BEEF-vdW run on Cu2TeCl6 in R-3 finished: mean atomic volume = 27.5 Å3/atom
DFT (PBEsol) run on ZnAgCu in P3m1 finished: product of resistivity and electron mean free path, averaged over directions = 8.243 10⁻¹⁶ Ω m², ρ_0λ within the basal plane = 8.419 10⁻¹⁶ Ω m², out-of-plane (c-axis) ρλ product = 7.912 10⁻¹⁶ Ω m², ν_H = 0.362, longitudinal wave speed c_L in a polycrystal = 4.344 km s⁻¹, speed of sound (shear waves, polycrystal) = 2.018 km s⁻¹
r²SCAN+rVV10 run on MgThI4Br2 in C2/m (remark: doubtful: it includes the strain energy of another functional's geometry) finished: E_form = -1.73 eV/atom
r2SCAN meta-GGA run on Sr2Ir2InSi in P4mm finished: mean atomic volume = 24.4 Å3/atom
GW (G₀W₀@HSE06) run on AlB3N4 in P-4m2, +1.5% uniaxial strain along [110] finished: calculated minimum direct band gap = 5.280 eV
DFT (PBEsol) run on BeInAlTeSe3 in P1 finished: K_0 = 42 GPa
DFT (PBEsol) run on PdAuAgCu in P4mm finished: lowest optical phonon frequency at Γ (imaginary shown as negative) = 84.57 1/cm, phonon-induced electrical resistivity parallel to the basal plane at 300 K = 2.516 micro-ohm cm, ρ_ph(300 K) along c = 2.454 micro-ohm cm, electron-phonon mass enhancement parameter λ = 0.119, electronic MFP λ_e (T = 300 K) = 44.90 nm
PET-OMat-S (machine-learned potential) run on HfVC in Pmn21 finished: lowest optical phonon frequency at Γ (imaginary shown as negative) = 80.08 1/cm
PET-MAD-S 1.6 (machine-learned potential) run on ScCuPb in F-43m finished: E_form = -0.39 eV/atom
DFT (PBEsol) run on Pb3CdSe3Te in R3m finished: effective mass of electrons = 0.18 m0
LDA (VWN) run on ordered Al0.5Ga1.5PN in I4/mmm (remark: doubtful: it includes the strain energy of another functional's geometry) finished: mixing energy relative to Ga2PN and Al2PN in the P4/mmm structure = -7.171 meV per atom
HSE06+D3 run on Te2As2Se in R-3m finished: calculated E_gap = 0.80 eV; vs measured: Te2As2Se (amorphous): optical gap = 0.89 eV (optical absorption edge)
DFT (PBEsol) run on ordered RbSbS0.5Te1.5 in P1 finished: mean atomic volume = 38.6 Å3/atom
WC run on ordered In0.5Ga0.5Bi in P-4m2 finished: DOS within ~0.2 eV of E_F = 0.131 states/eV per atom
GFN1-xTB (tight binding) run on ordered Ge0.7Si0.3 in R3m, (11-20)-plane biaxial strain: +2.4% finished: strain energy = 11.46 meV per atom, average in-plane stress (tensile positive) = 3.111 GPa
vdW-DF3-opt2 run on AgCu2 in P63/mmc finished: E_form = 0.12 eV/atom